Calculated properties

single bismuth adatom on suspended monolayer GaSe without defects; HSE06+rVV10 on r2SCAN+rVV10 geometries (remark: the same calculation in r2SCAN+rVV10 missed its lab check); maximum binding energy over all sites, relative to the free atom (positive = bound): 0.28 eV; energy at the penetration transition state, referenced to the free atom: 1.94 eV
isolated Sc adatom on free-standing graphene containing a Stone-Wales defect; HSE06+rVV10 on r2SCAN+rVV10 geometries (remark: the same calculation in r2SCAN+rVV10 missed its lab check); maximum binding energy over all sites, relative to the free atom (positive = bound): 2.89 eV; energy at the penetration transition state, referenced to the free atom: 1.92 eV; most favorable site energy, adatom on the perfect sheet as reference: -1.69 eV; energy of the penetration transition state referenced to the adatom on the pristine sheet: 3.12 eV
Cu (Fm-3m), pair of substitutional silicon (replacing copper) and interstitial hydrogen atoms, 108-site supercell, pair separation 3.16 Å, 3 common host neighbors, H coordinated by 6 Cu; r2SCAN meta-GGA (remark: not checked against measurements); binding energy Eb (positive values indicate an attractive interaction): -0.022 eV
one sodium atom on a free-standing graphene sheet with a single carbon vacancy; r2SCAN+rVV10 (remark: this method missed its lab check); maximum binding energy over all sites, relative to the free atom (positive = bound): 2.19 eV; energy at the penetration transition state, referenced to the free atom: 3.44 eV; energy at the most stable site relative to bulk Na: -1.06 eV; energy change on moving one Na atom from the bulk to the transition state for crossing the sheet: 4.58 eV; most favorable site energy, adatom on the perfect sheet as reference: -1.27 eV; energy of the penetration transition state referenced to the adatom on the pristine sheet: 4.37 eV